DFT-PBE run on ordered AlP0.8As0.2 [I-4, tetragonal], biaxially strained by -1% in the (001) plane finished: computed E_g (direct) = 1.889 eV
DFT-PBE run on TaSbO5 [Pm, monoclinic] finished: computed E_g (direct) = 1.719 eV
DFT-PBE run on ordered In0.25Al0.75N [Pm, monoclinic] finished: computed E_g (direct) = 2.001 eV
GW (G0W0 from PBE) run on ScCu2GaO4 [P-3m1, trigonal], under an applied pressure of 3 GPa finished: computed E_g (direct) = 2.998 eV
PBE+D3(BJ) run on Al2PBr, nanosheet finished: computed E_g (direct) = 1.623 eV
DFT-PBEsol run on K2BaSnO4 [C2/m, monoclinic], biaxially strained by +2.4% in the (100) plane finished: computed E_g (direct) = 1.657 eV
PBE0@PBE run on zinc blende ZnS [F-43m], -2% biaxial strain in the (001) plane finished: computed E_g (direct) = 4.303 eV; vs lab value: unstrained ZnS (sphalerite, F-43m): band gap = 3.7 eV (0 K)
DFT-PBEsol run on Pb2GeSiO8 [C2/m] finished: computed E_g (direct) = 0.255 eV